crystal; space group; case; functional; mean atomic volume [A^3/atom]
HfWSe5; Pmn21; at 2.5 GPa; PET-OMat-S (machine-learned potential); 30